First-principles data

- gas-phase dissociative ionization e⁻ + GeH2Me2 → GeHMe2⁺ + H + 2 e⁻: PBE0-D3(BJ)//ωB97X-D3(BJ) (remark: not checked against measurements) E_th (thermochemical, 0 K) 10.22 eV